amorphous InGaZnO4 (cooled at 270 K/ps), metal atom (of those within 4 Å) whose 1s level changes most at interstitial H (charge +1) / r²SCAN (remark: such values missed their lab check; a learned potential made the glass; some sites include a lasting rearrangement of the glass) / size of the quadrupole coupling C_Q of ⁶⁷Zn (mean over 12 sites where that is Zn) 34.5 MHz / size of the quadrupole coupling C_Q of ⁶⁷Zn (lowest of 12 sites where that is Zn) 16.1 MHz / size of the quadrupole coupling C_Q of ⁶⁷Zn (highest of 12 sites where that is Zn) 52.2 MHz / scatter (1σ) of the size of the quadrupole coupling C_Q of ⁶⁷Zn (over 12 sites where that is Zn) 12.1 MHz / size of the quadrupole coupling C_Q of ⁶⁷Zn (mean over the 4 sites where it's bonded to 3 O) 48.3 MHz / size of the quadrupole coupling C_Q of ⁶⁷Zn (mean over the 7 sites where it's bonded to 4 O) 29.3 MHz
CHC adsorbed on Ru(0001) already carrying 5.9 N adatoms per square nanometre, lateral cell area: 1.02 nm² / rev-vdW-DF2 / shortest bond from adsorbate C to surface Ru 1.99 Å / C-C bond length within the adsorbate 1.37 Å / C-H bond length within the adsorbate 1.09 Å